Computed values

Compound & Space group & System & Method & Result \\
\hline
rhombohedral K$_2$SnGeCl$_6$ & #146 & - & r2SCAN+rVV10 & mean Bader charge on potassium atoms 0.88 e; mean Bader charge on tin atoms 1.29 e; mean Bader charge on germanium atoms 1.17 e; mean Bader charge on chlorine atoms -0.70 e \\
Ba4SrSb3O12 & Im-3m & 121Sb Mössbauer spectrum & r2SCAN & Sb IS vs. InSb 3.60 mm/s; Sb Mössbauer quadrupole coupling constant e²qQ 12.47 mm/s; antimony electric field gradient (V$_{zz}$) -28.4 ×10²¹ V/m²; asymmetry parameter of the electric field gradient at Sb 0.00 \\